{"formula": "CdSnSSe", "sg": "R-3m", "case": "on the lattice of PbSnSSe", "xc": "r²SCAN", "remark": "without LO-TO splitting", "highest zone-center phonon [cm⁻¹]": 201}
{"formula": "Ba2LuFeO6", "sg": "Fm-3m, no. 225", "xc": "LAK", "remark": "not the ground state", "magnetic moment [μB per atom]": 0.3}